Calculated properties

formula	symmetry	theory	remark	formation energy [eV per atom]
Hf2Si2TeSe	P4mm	hybrid DFT (HSE06)	doubtful: it includes the strain energy of another functional's geometry	-0.94
BeHg2Te3	Cmc21	optPBE-vdW	-	-0.16
SrAl2GaGe	Imm2	DFT (r2SCAN)	-	-0.34
MoWO6	P-1	DFT (LDA)	doubtful: it includes the strain energy of another functional's geometry	-2.39
CsLuSSe	R3m	PET-OMAD-S (machine-learned potential)	-	-1.64
Y3AgZn2	P4/mmm	MACE-MPA-0 (machine-learned potential)	-	-0.37
W2OF8	C2/m	vdW-DF-C09	doubtful: the cells may be in different spin or electronic states, so their differences needn't come from the stated change	-2.59
ZrAuF6	P-1	r2SCAN+rVV10+SOC	-	-2.77
LiCrBr4	I-4	DFT-PBEsol	-	-0.94
LiZrRhSn	F-43m	MS2	-	-0.83
BaCa3Se4	Pm-3m	DFT-PBEsol	-	-1.96
FrBaF3	R3c	DFT-PBEsol	-	-3.32